Calculated properties

clean amorphous Al2O3, surface Al atom (bonded to 3 O, and to Cl of the adsorbate; 0.2 Å below the adsorbate-free surface's top heavy atom) beside intact adsorbed HfCl4, areal coverage of 0.90 per square nanometer; r2SCAN on r2SCAN+rVV10 geometries (remark: one small patch, and a learned potential made the glass; at best metastable, as a reacted form is lower); Bader charge of Al (ground state): 2.46 e; Bader charge of Al (with the core hole, counting its charge): 2.87 e